DFT results

Formula  Symmetry  Method  Average of the 12 shortest interatomic distances from the Ag site [Å]
Ag2In  C2/m  PBEsol  2.963
Co$_{3}$Ag$_{7}$  C2/m  PBEsol  2.785
Hf$_{2}$Ti$_{4}$AgSb  Pm  r2SCAN  2.946
CrAg$_{5}$  C2/m  r2SCAN  2.897
Ag$_{2}$Co$_{8}$Ni  C2/m  r2SCAN  2.673
AgHfNbC  P2/m  r2SCAN  3.101